compound	system	method	remark	result
Si0.5Ge0.5(100)-(2×1) slab with every dimer atom bonded to a single Cl	etch step (*Ge)(*Si)GeCl2 + Cl(g) → (*Si)GeCl3 + *Ge• (Cl• breaking the Ge-Ge back bond; once the site has reacted with 1 Cl2), at a site where one Ge atom starts bonded to Cl at 2.18, Cl at 2.27, Si at 2.44, Ge at 2.53 Å, 1.22 nm² cell	transition-state theory on rev-vdW-DF2//r2SCAN+rVV10	r2SCAN+rVV10 missed its lab check on barriers; includes the strain of a crowded layer; one random arrangement of the alloy; semilocal DFT tends to lower or remove radicals' barriers; the saddle may be that of another motion	log10 of the rate constant of crossing the barrier in s⁻¹ (from the adsorbed state, 25 °C) 10.9; log10 of the rate constant of crossing the barrier in s⁻¹ (from the adsorbed state, 250 °C) 11.4; log10 of the rate constant of crossing the barrier in s⁻¹ (from the adsorbed state, 600 °C) 11.7
α-cristobalite SiO2(101) with single silanols (one OH per surface Si) at 4.9 per nm²	reaction O-SiHMe(OEt)* + O3 → O-SiH(OEt)(OOOMe)* (oxidant's insertion; following O-H* + SiHMe(OEt)2 → O-SiHMe(OEt)* + EtOH; the grafted Si is bonded to one O of the surface), 1.63 nm² surface cell	transition-state theory on r2SCAN+rVV10	not checked against measurements; a lower path may exist; one determinant describes ozone poorly	log10 of the rate constant of crossing the barrier in s⁻¹ (from the adsorbed state, 300 °C) 4.7; log10 of the rate constant of crossing the barrier in s⁻¹ (from the adsorbed state, 400 °C) 5.7